Crystal	Case	Method	Remark	Result
gaseous RuMe(CO)⁻	triplet, anion of: carbonyl(methyl)ruthenium	ωB97X-D3(BJ)	a ground state's spin is unsure	stockholder (Hirshfeld) charge on Ru 0.00 e; Hirshfeld charge of the methyl ligand -0.50 e; Hirshfeld (stockholder) charge of bound CO -0.50 e; spin population (Hirshfeld) of the ruthenium atom 1.99; CH3 spin population (Hirshfeld) 0.05; Hirshfeld fragment spin population ρ_spin of the carbonyl ligand -0.04
gaseous Ru(C4H6)(CO)	name: (butadiene)(carbonyl)ruthenium	ωB97X-D3(BJ)	-	stockholder (Hirshfeld) charge on Ru 0.32 e; Hirshfeld charge on the butadiene ligand -0.18 e; Hirshfeld (stockholder) charge of bound CO -0.15 e
gaseous Ru(NMe2)2⁺	doublet, cation of: bis(dimethylamido)ruthenium	ωB97X-D3(BJ)	-	stockholder (Hirshfeld) charge on Ru 0.65 e; q_Hirshfeld per NMe2 ligand 0.18 e; spin population (Hirshfeld) of the ruthenium atom 0.92; Hirshfeld (stockholder) spin population of each dimethylamido moiety 0.04
gaseous RuH2	name: ruthenium dihydride	ωB97X-D3(BJ)	-	stockholder (Hirshfeld) charge on Ru 0.23 e; Hirshfeld charge on each H atom -0.12 e; spin population (Hirshfeld) of the ruthenium atom 2.00; unpaired spin population on each hydrogen from Hirshfeld analysis 0.00
gaseous RuH(CO)2	name: dicarbonylhydridoruthenium	ωB97X-D3(BJ)	-	stockholder (Hirshfeld) charge on Ru 0.22 e; stockholder (Hirshfeld) charge on H -0.08 e; Hirshfeld charge on each CO ligand -0.07 e; spin population (Hirshfeld) of the ruthenium atom 0.99; spin population (Hirshfeld) of the hydrogen atom -0.01; spin population of each coordinated CO from Hirshfeld analysis 0.01
gaseous Ru(CO)3(PMe3)⁻	doublet, anion of: tricarbonyl(trimethylphosphine)ruthenium	ωB97X-D3(BJ)	-	stockholder (Hirshfeld) charge on Ru 0.01 e; Hirshfeld charge on each CO ligand -0.35 e; Hirshfeld charge on the trimethylphosphine ligand 0.05 e; spin population (Hirshfeld) of the ruthenium atom 0.51; spin population of each coordinated CO from Hirshfeld analysis 0.14; Hirshfeld spin population on the PMe3 ligand 0.07
gaseous Ru(PhEt)(C4H6)	name: (butadiene)(ethylbenzene)ruthenium	ωB97X-D3(BJ)	-	stockholder (Hirshfeld) charge on Ru 0.32 e; Hirshfeld charge on the ethylbenzene ligand -0.01 e; Hirshfeld charge on the butadiene ligand -0.32 e
gaseous RuF(CO)2⁺	singlet, cation of: dicarbonylfluororuthenium	ωB97X-D3(BJ)	a ground state's spin is unsure	stockholder (Hirshfeld) charge on Ru 0.80 e; stockholder (Hirshfeld) charge on F -0.21 e; Hirshfeld charge on each CO ligand 0.20 e
gaseous Ru(Me-amd)2(CO)	name: carbonylbis(N,N'-dimethylacetamidinato)ruthenium	ωB97X-D3(BJ)	-	stockholder (Hirshfeld) charge on Ru 0.47 e; Hirshfeld charge on each N,N'-dimethylacetamidinato ligand -0.16 e; Hirshfeld (stockholder) charge of bound CO -0.14 e